{"compound": "zinc-blende aluminum phosphide", "space_group": "F4̄3m, No. 216", "system": "shear strain of +3% between the [110] and [001] directions", "method": "WC", "calculated Eg^dir [eV]": 2.924, "lab value": "unstrained AlP (F-43m): smallest direct gap = 3.62 eV"}